{"formula": "methylated amorphous SiO2 with 2.8 Si-CH3/nm² and 1.4 OH/nm² (model of SiOCH)", "case": "reaction C2H3O2* + H2O → AcOH + OH* at a full inhibitor layer of acetic acid (bound by AcOH + OH* → C2H3O2* + H2O; 0.7 per nm²), A = 1.45 nm² per cell", "xc": "r2SCAN+rVV10", "remark": "one patch of a glass that a learned potential made; the slab may have a lower form", "partial charge of the reacting Si atom at the transition state from Bader analysis [e]": 3.36, "partial charge of the reacting H atom at the transition state from Bader analysis [e]": 0.66}